Q: What does transition-state theory on rev-vdW-DF2//r2SCAN+rVV10 (no better than guessing on published processes) give for the initial uptake of MoCl5 after the inhibitor p-toluidine (100 Pa; a layer with a one-molecule gap in each cell wherever it stays) on bare W(110) vs. amorphous Si3N4 (4.3 nm⁻² NH2, 4.3 nm⁻² NH) (under 10 Pa of precursor) (remark: this method missed its lab check on sticking probabilities; first steps on ideal surfaces, not a film's selectivity; one patch of a glass that a learned potential made; the limits are for a further step that takes 1 s or no time; the slab has a lower form; this approach missed its lab check on selectivity; uptake on Si3N4 may be too high; uptake on W(110) may be too high)?
A: The lower bound on the uptake rate on W(110) relative to that on Si3N4 at 550 °C, as log10 is 0.4 and the upper estimate of log10 of the uptake rate on W(110) relative to Si3N4 at 550 °C is 1.4.